Computed values

- surface reaction Ru(dmbd)(CO)3* -> Ru(CO)3* + dmbd* over the (0001) facet of Ru precovered with 7.5 CO per nm², 1.59 nm² cell, dmbd: 2,3-dimethylbutadiene: RPBE//rev-vdW-DF2 (remark: DFT didn't follow the whole path; an earlier saddle may be higher) energy of the transition state relative to the gas-phase reactant 4.44 eV
- bond scission in Ti(CH3)Cl3* to give TiCl3* and CH3* on Al-terminated Al3Ti(110) with a pre-existing H adlayer of 17.1 atoms per nm², periodic surface cell of 1.4 square nanometres: r2SCAN+rVV10//rev-vdW-DF2 (remark: the same calculation in rev-vdW-DF2 missed its lab check on clean surfaces' barriers; the saddle has no imaginary mode on a rigid slab; the layer rearranges into a higher form than its reference, and a lower one may exist; the search may have missed a lower arrangement of the layer; any barrier to entering the layer is left out) energy of the transition state relative to the gas-phase reactant -1.04 eV
- cleavage of CO2* into CO* and O* on Ir(211) with 7.3 CO per nm² preadsorbed, periodic surface cell of 1.09 square nanometres: RPBE//rev-vdW-DF2 (remark: the layer has a lower arrangement that the search missed; the barrier may be too high, as the path starts above the reactants' lowest state; counts from the reactant's rearranged layer) energy of the transition state relative to the gas-phase reactant 1.62 eV, energy of the transition state less that on the clean surface, both relative to the gas 1.14 eV
- dissociation of adsorbed Rh(hfac)(CO)2 into adsorbed Rh(hfac)(CO) and adsorbed CO on Rh(211) carrying 10.1 preadsorbed H atoms per nm², 1.78 nm² cell, hfac: hexafluoroacetylacetonate: RPBE//rev-vdW-DF2 energy of the transition state relative to the gas-phase reactant 0.26 eV
- breakdown of Mo(C6H6)2 already adsorbed on molybdenum (110) into Mo(C6H6)* and C6H6*: RPBE//rev-vdW-DF2 (remark: the path may rise further; only an estimate, as no saddle converged) energy of the transition state relative to the gas-phase reactant -0.08 eV
- reaction TiCpCl3* → TiCl3* + (Cp)* on Si-terminated C54-TiSi2(111) precovered with 7.3 CH3 per nm², periodic surface cell of 1.36 square nanometres: optB88-vdW//rev-vdW-DF2 (remark: the same calculation in rev-vdW-DF2 missed its lab check on clean surfaces' barriers; the surface itself rearranges; counts from the reactant's rearranged layer; the top may be too high, as its layer is in a higher form than the reactant's; may include a further rebuilding of the surface; only an estimate, as no saddle converged) energy of the transition state relative to the gas-phase reactant 2.33 eV, energy of the transition state less that on the clean surface, both relative to the gas 1.99 eV
- RuCl2(CO)3* → RuCl(CO)3* + Cl* step on Al-terminated RuAl(100) at a CH3 precoverage of 5.6 nm⁻², periodic surface cell of 1.07 square nanometres: optB88-vdW//rev-vdW-DF2 (remark: the same calculation in rev-vdW-DF2 missed its lab check on clean surfaces' barriers; the layer rearranges into a higher form than its reference, and a lower one may exist; any barrier to entering the layer is left out) energy of the transition state relative to the gas-phase reactant -2.42 eV
- the reaction CoCp2* → Co(cyclo[CCHCHCHCH])(Cp)* + H* on Co/Si-terminated CoSi(100) precovered with 10.2 H per nm², 1.56 nm² cell: RPBE//rev-vdW-DF2 (remark: any barrier to entering the layer is left out) energy of the transition state relative to the gas-phase reactant 0.70 eV
- SiH3N(CH3)2* → SiH2N(CH3)2* + H* step on Si-terminated NbSi2(10-12) at a CH3O precoverage of 3.9 nm⁻², periodic surface cell of 1.53 square nanometres: RPBE//rev-vdW-DF2 (remark: the layer rearranges into a higher form than its reference, and a lower one may exist; the top lies below the separated reactants or products) energy of the transition state relative to the gas-phase reactant -0.02 eV, energy of the transition state less that on the clean surface, both relative to the gas 0.46 eV
- splitting of surface-bound SiH4 into adsorbed SiH3 and one hydrogen adatom on the silicon-terminated (112) face of tetragonal MoSi2 precovered with 6.5 iodine atoms per square nanometer, periodic surface cell of 1.24 square nanometres: RPBE//rev-vdW-DF2 (remark: the layer has a lower arrangement that the search missed; the surface itself rearranges) energy of the transition state relative to the gas-phase reactant 1.97 eV
- reaction Al(CH3CH(CH2)CH3)2(iPr-amd)* → Al(CH3CH(CH2)CH3)(iPr-amd)* + CH3CH(CH2)CH3* on Al/Cu-terminated θ-CuAl2(101), iPr-amd: N,N'-diisopropylacetamidinate: RPBE//rev-vdW-DF2 energy of the transition state relative to the gas-phase reactant 1.72 eV
- reaction AlH3(N(CH3)3)* → AlH3* + N(CH3)3* on Al/Ir-terminated IrAl(110) precovered with 6.8 Cl per nm², periodic surface cell of 1.02 square nanometres: rev-vdW-DF2 (remark: this method missed its lab check on clean surfaces' barriers; any barrier to entering the layer is left out) energy of the transition state relative to the gas-phase reactant -2.35 eV
- cleavage of SiH2I2* into SiHI2* + H* on a tetragonal WSi2(112) slab terminated by Si and pre-covered by 6.4 CH per nm², periodic surface cell of 1.24 square nanometres: optB88-vdW//rev-vdW-DF2 (remark: the same calculation in rev-vdW-DF2 missed its lab check on clean surfaces' barriers; the surface itself rearranges; the layer rearranges into a higher form than its reference, and a lower one may exist; any barrier to entering the layer is left out; the saddle is mainly another motion than the bond's breaking) energy of the transition state relative to the gas-phase reactant -0.05 eV
- SiH2I2* → SiH2I* + I* step on Si-terminated CoSi2(111) at a CO precoverage of 3.6 nm⁻², periodic surface cell of 1.12 square nanometres: r2SCAN+rVV10//rev-vdW-DF2 (remark: the same calculation in rev-vdW-DF2 missed its lab check on clean surfaces' barriers; any barrier to entering the layer is left out) energy of the transition state relative to the gas-phase reactant -0.13 eV